C₁₆H₁₁AgN₄O₃ [P1̄, No. 2]
functional: r2SCAN+rVV10 shifted to the HSE06 gap
refractive index at 589 nm (at 22° from a): 1.60
refractive index at 589 nm (nearly perpendicular to the ac plane): 1.83
refractive index at 589 nm (at 22° from c): 2.72

K2La2US6 [C2/m]
functional: r2SCAN+rVV10 shifted to the HSE06 gap
refractive index at 589 nm (perpendicular to the ab plane): 1.98
refractive index at 589 nm (at 12° from a): 2.16
refractive index at 589 nm (at 12° from b): 2.17

KH₂PO₄ (potassium dihydrogen phosphate) [P2₁, No. 4]
functional: r2SCAN shifted to the HSE06 gap
refractive index at 589 nm (at 18° from a): 1.50
refractive index at 589 nm (along b): 1.52
refractive index at 589 nm (at 16° from c): 1.53
experimental value: KH2PO4 (tetragonal, I-42d): refractive index 1.512 (at 546 nm, in the basal plane, 298 K)

InPd₂SbZr₂ [I4̄2d, No. 122]
functional: r2SCAN shifted to the HSE06 gap
refractive index at 589 nm (across c): 4.78
refractive index at 589 nm (along c): 5.18